Simulation summary

| Compound | System | Functional | Remark | ΔE‡ from the separately adsorbed reactants [eV] |
|---|---|---|---|---|
| the reaction CHCHCCH(O)CH2CH2CC* + O* → CHCHCCH(O)CH2CHCC* + OH* on Rh(100) | - | optB88-vdW//rev-vdW-DF2 | the same calculation in rev-vdW-DF2 missed its lab check | 1.24 |
| reaction of adsorbed HCOOH with adsorbed Cl to give adsorbed HCOO and adsorbed HCl on Mo(321) pre-covered with 7.2 Cl atoms per nm² | 1.11 nm² surface supercell | optB88-vdW//rev-vdW-DF2 | the same calculation in rev-vdW-DF2 missed its lab check on clean surfaces' barriers; the layer rearranges into a higher form than its reference, and a lower one may exist; the barrier may be too high, as the path starts above the reactants' lowest state | 1.74 |
| reaction of adsorbed IrCl(CO)3 with adsorbed B to give adsorbed Ir(CO)3 and adsorbed BCl on Ir(111) pre-covered with 21.3 B atoms per nm² | 1.03 nm² surface supercell | rev-vdW-DF2 | this method missed its lab check on clean surfaces' barriers; the surface itself rearranges; an adsorbed state may be short-lived; the search may have missed a lower arrangement of the layer | 1.02 |